GaN, hydrogen at an interstitial site paired with a vacancy on the nitrogen sublattice (H_i–V_N), net spin 0 μB at charge +2 and 1 μB at charge +1 | DD-r2SCAN (remark: one charge is never the lowest (negative U); such values missed their lab check) | Franck–Condon energy E_FC in final charge state +2, from the ground-state geometry of initial charge state +1 1.32 eV
bare Mo(110) slab, surface Mo atom (bonded to H and 10 Mo, and to S of the adsorbate; 0.1 Å above the adsorbate-free surface's top heavy atom) beside reacted PhSH (split into C6H5S (on Mo) and H (on Mo)), coverage 0.89 per nm² | r2SCAN ΔSCF on r2SCAN+rVV10 geometries (remark: its lab check passed, but had no case like this; other products may be lower) | Mo 3d5/2 core-electron binding energy (CEBE) from E_F on a scale anchored to one measured line 227.83 eV | Mo 3d5/2 binding energy shift relative to the substrate peak -0.07 eV | Mo 3d5/2 CLS in the initial-state approximation, relative to the substrate peak 0.09 eV | final-state relaxation term in BE(Mo 3d5/2) − BE(substrate Mo 3d5/2) -0.16 eV